wolframite-type magnesium molybdate, germanium dopant on an oxygen site (GeO) (next to 1 Mg and 2 Mo), 1 in 16 / PBEsol+DMFT / largest lasting magnetic moment of any d shell in the paramagnetic regime: 0.843 μB / max. instantaneous d moment: 1.663 μB
NbRh [Pmma], gold dopant on a rhodium site (AuRh) (site 1 of 2), 1 in 12 / r²SCAN+SOC / substitution energy E_sub: 0.53 eV
MgHg2Se3 [Cm] / r2SCAN / atomic volume: 28.4 Å^3/atom
K3Pt2O4 [Cmcm], neutral platinum vacancy (VPt) (site 2 of 2), 36-atom cell / HSE06 (remark: doubtful: the average over energy may be far from the value at the Fermi level itself, and can even change the other way) / average DOS within approximately ±0.4 eV of the Fermi level: 0.193 states/eV per atom
MnIr2Ni6 (001) [P-1], 16.2 Å film / PBEsol (remark: not the ground state) / work function Φ: 4.67 eV
Na5GaGe2 [P21/m], lead dopant on a gallium site (PbGa), 1 in 4 / AM05 (remark: doubtful: it includes the strain energy of another functional's geometry) / substitution energy E_sub: 0.87 eV
HfVS2Se2 [Pm], atomically thin sheet, 2 layers / r²SCAN+D3(BJ) / ⟨dNN⟩: 2.467 angstrom / out-of-plane distance between the outermost atoms: 9.042 angstrom / average interlayer spacing: 5.984 angstrom
SrRuIr2Ga4 [R-3m], copper dopant on a ruthenium site (CuRu), 1 in 4 / r2SCAN / a-axis lattice constant: 4.219 angstrom / c lattice constant: 27.52 angstrom / doped-site bond distance d_avg, averaged over the 8 nearest neighbours: 2.588 angstrom / relative variation of the volume per atom: 0.020 %
Pu4BiSb3 [Pm-3m] / PET-OMat-S (machine-learned potential) / bulk modulus: 49 GPa
strontium monofluorophosphate [P21/c], neutral strontium vacancy (VSr), 24-atom cell, from the pure elements / r2SCAN / energy of formation: 11.94 eV
Co3In2O8 (110) [C2/m], 4.9 Å film / HSE06 (remark: doubtful) / ionization potential: 6.94 eV
Cu3SbTe4 [Pmn21] / PBEsol / atomic volume: 27.1 Å^3/atom
NiCu (001) [C2/m], 17.0 Å film / r2SCAN (remark: doubtful) / spin polarisation near the Fermi level: -62.13 %
K2HOBr [P21/m], (100) surface, 12.6 Å film / SG4 / EA: 0.93 eV
In6NP2As3 [P1], neutral phosphorus vacancy (VP) (site 1 of 2), 24-atom cell, from the pure elements / r²SCAN+D3(BJ) / energy of formation: 2.00 eV
B2 VRu, silver dopant on a vanadium site (Ag_V), 1 in 16 / PBEsol / average DOS within approximately ±0.4 eV of the Fermi level: 1.286 states/eV per atom
Ca2MgZn3 [P63/mmc], neutral calcium vacancy (VCa), 36-atom cell, from the pure elements / PBEsol / energy of formation: 1.39 eV
WMo2S4Te2 [Cm], atomically thin sheet, 1 layer / rev-vdW-DF2 / EA: 3.81 eV
Na2MnSiSe4 [P-4], neutral manganese on the sodium site (MnNa) (site 3 of 3), 32-atom cell, from the pure elements / HSE06 (remark: doubtful: it includes the strain energy of another functional's geometry) / energy of formation: 2.18 eV
Zn4S2SeTe [I-4], antimony dopant on a selenium site (SbSe), 1 in 5 / HSE06 / substitution energy E_sub: 2.67 eV
WTi3O8 [Pmm2], neutral oxygen vacancy (VO) (site 4 of 6), 24-atom cell, from the pure elements / r²SCAN+rVV10 (remark: doubtful: it includes the strain energy of another functional's geometry) / energy of formation: 4.87 eV
TaMoRu3Pt3 [P-6m2] / r2SCAN / a-axis lattice constant: 5.547 angstrom / c lattice constant: 4.417 angstrom
Ca4ZrPd5, slab cut parallel to the (110) plane, about 10 Å thick ({110} on the underlying cubic axes) / r2SCAN (remark: doubtful) / average DOS within approximately ±0.2 eV of the Fermi level: 0.495 states/eV per atom
vanadium(III) oxyfluoride (001) [Pnma], 10.3 Å film / HSE06 / E_surf: 2.18 J/m2